At the r²SCAN level, a neutral Ta-on-Al antisite (next to 8 Ru) in Ta2Ru3IrAl2 in P4mm (32-atom cell) shows an average outward relaxation of the first-neighbor shell around the defect of 0.017 Å and a max. displacement of host atoms of 0.074 Å.
According to DD-PBE0, a neutral Y-on-Sc antisite (site 2 of 2) in YScN2 in C2/m (32-atom cell) has a calculated max. energy gap near E_F of 0.704 eV and a calculated HOMO-LUMO gap of 0.704 eV.
At the PBEsol+D3(BJ) level, a substitutional germanium impurity at the antimony site (Ge_Sb) (next to 4 In) in ordered In0.75Al0.25As0.5Sb0.5 in Pmm2, no. 25 (1 in every 8 substituted) shows a calculated HOMO-LUMO gap of 0.000 eV.
At the HSE06 level, a film with its surfaces parallel to the (001) planes of MnSi2 (manganese disilicide) (approx. thickness 15 Å, Ge instead of the outermost Si) shows an electronic density of states near the Fermi level (within about 0.2 eV) of 0.328 states/eV per atom, a spin polarization P close to the Fermi level of -70.52 % and a max. atomic spin moment m_s of 2.824 μB.
At the HSE06 level, the (110) face of TaW2Mo8 in C2/m, no. 12 (12.4 Å thick film) shows a work function φ of 3.97 eV.
At the PET-OMat-S (machine-learned potential) level, BaLaAu2Sn2 in P-3m1, no. 164 (remark: without LO-TO splitting) shows an ω_max(Γ) of 146 cm^-1.
At the PBEsol level, the (100) face of NdIrSi3 in I4mm, no. 107 (4.2 Å thick film) shows an average nearest-neighbour interatomic distance of 2.508 Å, a film thickness (nucleus to nucleus) of 2.395 Å and a shortest interatomic distance d_min of 2.371 Å.
According to r²SCAN, the (11-20) face of LiSn3BiTe5 in R3m, no. 160 (4.4 Å thick film) has a surface energy σ of 0.18 J/m2.
According to optB88-vdW, a neutral Pb vacancy (site 2 of 2) in Pb3Zr2TiO9 in Amm2 (30-atom cell, from the pure elements) (remark: doubtful: it includes the strain energy of another functional's geometry) has a formation enthalpy of 4.98 eV.
At the PBEsol level, a neutral titanium vacancy defect (Vac_Ti) (site 1 of 3) in Hf2Ti3Al2C3 in R3m, no. 160 (40-site supercell) shows an electronic density of states near the Fermi level (within about 0.4 eV) of 0.407 states/eV per atom.
At the PBEsol level, ordered Zr1.5Ti0.5Ni2InSb in C2, no. 5 (remark: doubtful) shows a reciprocal of the direction-averaged inverse hole effective mass of 0.619 m_e.
At the GAM level, TiTaW4 in Cmmm shows an electronic density of states near the Fermi level (within about 0.4 eV) of 0.771 states/eV per atom.
At the r2SCAN+D3(BJ) level, a substitutional indium impurity at the gallium site (In_Ga) (site 3 of 4) in Ga3PSb2 in R3, no. 146 (1 in every 24 substituted) shows an energy of substitution of 0.39 eV.
According to r2SCAN+SOC, a substitutional silver impurity at the aluminum site (Ag_Al) (site 3 of 4) in NbMoCoAl9 in P312, no. 149 (1 in every 27 substituted) has an electronic density of states near the Fermi level (within about 0.4 eV) of 0.621 states/eV per atom.
According to r²SCAN, the (100) face of YRu2CP in Cmcm, no. 63 (3.7 Å thick film) has an electronic density of states near the Fermi level (within about 0.2 eV) of 0.439 states/eV per atom.
According to HSEsol, Hf2Zr4Pt3AuNi2Al6 in Cm, no. 8 has an electronic density of states near the Fermi level (within about 0.4 eV) of 0.270 states/eV per atom.
According to vdW-DF-cx, a film with its surfaces parallel to the (101) planes of Ti3Mo2Zn (t_film ≈ 9 Å, surface ∥ parent {310}_cubic) has a work function φ of 2.91 eV.
According to r²SCAN, the (100) face of SrZn3 in C2/m, no. 12 (15.2 Å thick film) has an average nearest-neighbour interatomic distance of 2.724 Å, a film thickness (nucleus to nucleus) of 14.16 Å and a shortest interatomic distance d_min of 2.428 Å.
At the HSE06 level, a 2D sheet of GaCl3 (gallium trichloride) shows an average nearest-neighbour interatomic distance of 2.373 Å, a height difference Δz between the highest and lowest atoms of 2.707 Å, an a of 6.091 Å and an average distance from Ga to its 6 nearest neighbors of 2.373 Å.
At the HSE06 level, the (101) surface of Pt5Zn4Ga in P4/mmm (5.6 Å film) (remark: doubtful: it includes the strain energy of another functional's geometry) shows a surface energy σ of 1.58 J/m2.
At the PET-OMat-S (machine-learned potential) level, a neutral cobalt vacancy defect (Vac_Co) in Ti4CoBi2 in C2/c, no. 15 (vs. pure elements, 28 atoms/cell) shows a formation enthalpy of 3.04 eV.
According to rev-vdW-DF2, a neutral silicon vacancy defect (Vac_Si) (site 6 of 6) in ordered Sn0.5Si1.5GeC in P3m1, no. 156 (vs. pure elements, 48 atoms/cell) (remark: doubtful: it includes the strain energy of another functional's geometry) has a formation enthalpy of 1.01 eV.
According to HSEsol+SOC, the (110) face of CaY2Se4 in Imma, no. 74 (8.7 Å thick film) has an ionization potential (IP) of 5.67 eV.
At the MACE-MPA-0 (machine-learned potential) level, MnFeCo3Ni2Pd in P-1, no. 2 shows a K_0 of 180 GPa.